Calculated properties

When TS2 (Ga(OH)2(H2O)-PH2 + H3PO4, Ga–P cleavage, GaP cluster model, aq.) (3 further explicit waters, etchant at 1 mol/L, a path on which the metal first binds the new group; at this point: 2 H transfers) is calculated with ωB97M-V/SMD//B3LYP-D4, the WBI(Ga–P_leaving) is 0.83, the IAO atomic charge at the Ga centre is 1.16 e and the q_IAO(leaving P) is 0.06 e.
When the second transition state in the aqueous oxidation of the Ga-P bond of Ga(OH)2(H2O)-PH2 (a cluster model of GaP) by HO2⁻ (3 further explicit waters, etchant at 1 mol/L, multistep oxidation; at this point: 2 H transfers) is calculated with ωB97M-V/SMD//B3LYP-D4, the WBI(Ga–P_leaving) is 0.65, the IAO atomic charge at the Ga centre is 1.14 e and the q_IAO(leaving P) is 0.84 e.
When the fourth transition state in the aqueous oxidation of the Ga-P bond of GaCl2(H2O)-PH2 (a cluster model of GaP) by H2O2 (3 further explicit waters, etchant at 1 mol/L, multistep oxidation; at this point: Ga-P breaks) is calculated with ωB97M-V/SMD//B3LYP-D4, the WBI(Ga–P_leaving) is 0.18, the IAO atomic charge at the Ga centre is 1.01 e and the q_IAO(leaving P) is 0.60 e.
We ran ωB97M-V/SMD//B3LYP-D4 on the first intermediate in the aqueous oxidation of the Ga-P bond of Ga(OH)2(H2O)-PH2 (a cluster model of GaP) by H2O2 (3 further explicit waters, etchant at 1 mol/L, multistep oxidation; at this point: with the bond whole and no new group other than water on the metal after the oxidant has split) and found that its WBI(Ga–P_leaving) is 0.67, its IAO atomic charge at the Ga centre is 1.18 e and its q_IAO(leaving P) is 0.84 e.
We ran ωB97M-V/SMD//B3LYP-D4 on the third intermediate in the aqueous oxidation of the Ga-P bond of GaCl2(H2O)-PH2 (a cluster model of GaP) by H2O2 (3 further explicit waters, etchant at 1 mol/L, multistep oxidation; at this point: with the bond whole and a new group other than water on the metal after the oxidant has split) and found that its WBI(Ga–P_leaving) is 0.68, its IAO atomic charge at the Ga centre is 0.85 e and its q_IAO(leaving P) is 0.84 e.
When TS1 for Ga–P cleavage by HF in the GaP cluster model Ga(OH)2(H2O)-PH2 in aqueous solution (1 further explicit water, etchant at 1 mol/L, a path on which the metal first binds the new group; at this point: Ga-F forms and 2 H transfers) is calculated with ωB97M-V/SMD//B3LYP-D4, the WBI(Ga–P_leaving) is 0.92, the IAO atomic charge at the Ga centre is 1.09 e, the q_IAO(leaving P) is -0.24 e and the Ga-F Wiberg bond order (forming bond) is 0.22.
We ran ωB97M-V/SMD//B3LYP-D4 on the first intermediate in the aqueous cleavage of the Ga-P bond of Ga(OH)2(H2O)-PH2 (a cluster model of GaP) by acetic acid (3 further explicit waters, etchant at 1 mol/L, a path on which the metal first binds the new group; at this point: with the bond whole and a new group other than water on the metal) and found that its WBI(Ga–P_leaving) is 0.97, its IAO atomic charge at the Ga centre is 1.08 e and its q_IAO(leaving P) is -0.20 e.
When the first transition state in the aqueous cleavage of the Ga-P bond of GaCl2(H2O)-PH2 (a cluster model of GaP) by H3PO4 (3 further explicit waters, etchant at 1 mol/L, a path on which the metal first binds the new group; at this point: Ga-O forms) is calculated with ωB97M-V/SMD//B3LYP-D4, the WBI(Ga–P_leaving) is 0.96, the IAO atomic charge at the Ga centre is 0.76 e, the q_IAO(leaving P) is -0.17 e and the Ga-O Wiberg bond order (forming bond) is 0.20.